DFT results

PBEsol+SOC gives BaPt3Cu2 [P6/mmm] a mean density of states in a window of roughly ±0.2 eV centred on EF of 0.550 states/eV per atom.

HSE gives Ru4 Ti1 W3 [I4/mmm, #139] (at the lattice parameters of Nb₃Ru₄Ti) a mean density of states in a window of roughly ±0.2 eV centred on EF of 0.495 states/eV per atom.

GGA-PBEsol gives S2 Se2 V5 [C2/m, #12] (biaxially strained by +2.4% in the (001) plane) a mean density of states in a window of roughly ±0.2 eV centred on EF of 0.684 states/eV per atom, a strain energy of 13.18 meV atom⁻¹ and an average in-plane stress (tensile positive) of 5.911 GPa.

r²SCAN gives Li2 Pb1 Sn1 [F4̄3m, #216] a mean density of states in a window of roughly ±0.2 eV centred on EF of 0.327 states/eV per atom and a mean Fermi velocity ⟨vF⟩ of 6.328 10⁵ m/s.